compound	space group	theory	root-mean-square displacement of W along one axis at 298 K [angstrom]	root-mean-square displacement of Mo along one axis at 298 K [angstrom]	root-mean-square displacement of Se along one axis at 298 K [angstrom]
ordered W0.5Mo0.5Se2	P-6m2, No. 187	r2SCAN+rVV10	0.067	0.069	0.076